Simulation summary

Task: estimate the r2SCAN result for ordered In$_{0.5}$Ga$_{1.5}$O$_3$ in P$\bar{1}$, No. 2.
Answer: bulk modulus 165 GPa

Task: estimate the r2SCAN+rVV10 result for PbFCl-type CaHBr(001) on top of monoclinic Ga$_2$O$_3$(100).
Answer: work of separation 0.260 J/m², shortest distance across 3.19 Å and interface dipole -0.0349 eV

Q: What does r2SCAN+rVV10 give for a film of W(110) on ZrO$_2$(111) (baddeleyite structure)?
A: The spacing is 1.54 Å.

Task: estimate the r2SCAN+rVV10 result for cubic Mo$_3$Ge(100) on top of cubic YMg(100).
Answer: work of separation 2.94 J/m², shortest distance across 2.69 Å and contact potential 1.03 eV

Q: What does HSE06 with r2SCAN's spin-orbit shift give for a vertical MoSi$_2$N$_4$/SnS heterostructure of monolayers?
A: The computed lower sheet's gap is 2.13 eV and the computed upper sheet's gap is 2.40 eV.

Q: What does r2SCAN+rVV10 give for Rh(111) on WO3(−101) (monoclinic tungsten trioxide structure) (remark: this method failed a lab check: a work of adhesion's change between two substrates)?
A: The work of separation is 0.740 J/m², the work of adhesion (at most twice the metal's surface energy) is 0.744 J/m² and the contact angle is 136 degrees.

Q: What does r2SCAN+rVV10 give for I4/mmm Ca4P2O(001) on P42/mnm SnO2(100)?
A: The work of separation is 0.991 J/m², the shortest distance across is 2.28 Å and the interface dipole is -2.06 eV.

Q: What does r2SCAN+rVV10 with HSE06 band edges give for a film of Cu(111) on SrF$_2$(111) (fluorite structure)?
A: The electron barrier is 3.78 eV.

Task: estimate the HSE06+SOC result for InAs/In0.8125Al0.125Ga0.0625As0.5625Sb0.4375 on GaP0.1875Sb0.8125(001).
Answer: electron barrier from the first layer into the second 0.395 eV, hole barrier from the first layer into the second -0.408 eV, computed first layer's gap 0.315 eV and computed second layer's gap 0.303 eV

Task: estimate the r2SCAN result for Hf3Mo on amorphous ZrO2 (remark: a learned potential made the glass; this method failed a lab check: effective work function on HfO₂).
Answer: effective work function 3.66 eV

Task: estimate the r2SCAN+rVV10 with HSE06 band edges result for a vertical BiITe/PtSSe heterostructure of monolayers.
Answer: electron barrier from the lower sheet into the upper -0.760 eV

Q: What does r2SCAN give for a-Y$_{0.6}$Al$_{0.4}$O$_{1.29}$N$_{0.14}$ on a GaN substrate (remark: a learned potential made the glass)?
A: The insulator density is 4.24 g/cm³ and the insulator's optical permittivity is 3.58.